Computed values

When N on O's site in amorphous InGaZnO4 (at an O site originally bonded to Ga at 1.90 Å, Zn at 2.13 Å, In at 2.18 Å, In at 2.25 Å) is calculated with r2SCAN (remark: a learned potential made the glass; not checked against measurements, and a related check on crystals missed; the RPA puts such levels lower in energy; one site in one model), the (+/−) transition level below the conduction band is 0.74 eV.